First-principles data

We ran HSE on a pair made of beryllium incorporated on the gallium sublattice and a vacant gallium site in β-Ga2O3 in C2/m (charge -1, spin 1/2, on the Ga site with 4 O at a mean 1.84 Å and the Ga site with 6 O at a mean 2.00 Å, about C1 symmetry, nucleus: Be with 3 O at 1.54 to 1.61 Å, part of the defect, 4.51 Å from the atom with the most spin) (remark: this charge is never the stable one; the ground state is unsure) and found that its principal ⁹Be hyperfine value (smallest in size) is 0.21 MHz, its principal ⁹Be hyperfine value (middle in size) is 0.21 MHz and its principal ⁹Be hyperfine value (largest in size) is -0.36 MHz.